Computed values

At the PBEsol + Landauer transport level, the Σ35 (513)[11-2] symmetric tilt grain boundary in CsCl-type IrAl (remark: the same calculation in r2SCAN missed its lab check on pure metals' clean boundaries; may not be converged) shows a specific resistance of 7.39 fΩ m², an average electron reflection coefficient of 70.8 % and a conductance per area from the Landauer formula of 0.09579 ×10¹⁵ S/m².

At the rev-vdW-DF2//r2SCAN+rVV10 level, the reaction O-H* + SiMe3(NMe2) → O-SiMe3* + HNMe2 (SiMe3(NMe2) = (dimethylamino)trimethylsilane) on Si(100)-2×1 fully covered by H–Si–Si–OH dimers with the same orientation along the row (1.18 nm² cell) (remark: not checked against measurements) shows a reaction energy from the separated reactants to the adsorbed products of -1.22 eV, a ΔE, separated reactants → separated products of -0.91 eV and an energy of desorption of the volatile product of 0.31 eV.